Simulation summary

PBEsol on HSE06 geometries gives N_{O}-Cu_{Zn} in wurtzite zinc monoxide in P6_3mc, #186 (charge q = +2, electron spin 1, symmetry ≈ Cs) a total spin-up minus spin-down population of the Cu atoms of 0.42 electrons, a total spin-up minus spin-down population of the N atoms of 0.92 electrons, a total spin-up minus spin-down population of the O atoms of 0.51 electrons and a total spin-up minus spin-down population of the Zn atoms of 0.15 electrons.